DFT results

LAK gives TaTiRu4Rh2Al4 in I4mm (remark: doubtful: it includes the strain energy of another functional's geometry) a mixing energy relative to TiRu2RhAl2 and TaRu2RhAl2 in the P4mm structure of -16.36 meV/atom.